Computed values

Q: What does r²SCAN with HSE06 band edges give for a ScPt<sub>3</sub> contact on 3C-SiC (001) (remark: this method failed its lab check)?
A: The electron barrier is 0.81 eV and the hole barrier is 1.41 eV.

Q: What does r²SCAN+rVV10 with HSE06 band edges give for the Ta (110)–Li-ended LiAlO<sub>2</sub> (101) (γ-LiAlO2 structure) interface?
A: The electron barrier is 1.59 eV.

Q: What does r²SCAN with HSE06 band edges give for a Ni<sub>3</sub>Si contact on Si (111), with Ag segregated at the interface (remark: this method failed its lab check)?
A: The electron barrier is 0.58 eV and the hole barrier is 0.54 eV.

Task: estimate the r²SCAN+rVV10 with HSE06 band edges result for C2/c Cu6Sn5(100) on Fd-3m ZnAl2S4(110) (remark: this method failed a lab check: a barrier's change between two metals on one substrate).
Answer: electron barrier 1.18 eV and hole barrier 2.23 eV

Q: What does r²SCAN+rVV10 with HSE06 band edges give for the Pd (100)/In<sub>2</sub>O<sub>3</sub> (100) contact (remark: this method failed a lab check: a barrier's change between two metals on one substrate)?
A: The electron barrier is 0.12 eV and the hole barrier is 2.48 eV.

Task: estimate the r²SCAN with HSE06 band edges result for an Au<sub>3</sub>In contact on Cd<sub>2</sub>SeTe (110) (remark: this method failed its lab check).
Answer: electron barrier 0.15 eV and hole barrier 0.94 eV

Task: estimate the r²SCAN with HSE06 band edges result for CuAl on β-Ga2O3(100) (remark: this method failed its lab check).
Answer: electron barrier -0.01 eV and hole barrier 4.20 eV

Q: What does r²SCAN with HSE06 band edges give for a Ti contact on InAs (110) (remark: this method failed a lab check: a barrier's change between two contacts on one III–V crystal; this method failed a lab check: a barrier's change between two nitrides or other such compounds on Si or Ge)?
A: The electron barrier is -0.48 eV and the hole barrier is 0.73 eV.